Calculated properties

| Compound | Space group | Method | Remark | Electrical resistivity due to phonon scattering at 673 K, current along a [μΩ cm] | Phonon-limited electrical resistivity along b at 673 K [μΩ cm] | c-axis phonon-limited resistivity at 673 K [μΩ cm] | Average electrical resistivity over crystal directions at 673 K, phonon scattering only [μΩ cm] |
|---|---|---|---|---|---|---|---|
| ScPtGa | Pnma, orthorhombic | r2SCAN+SOC + Boltzmann transport | the same calculation in r2SCAN missed its lab check | 55.2 | 68.6 | 120 | 73.2 |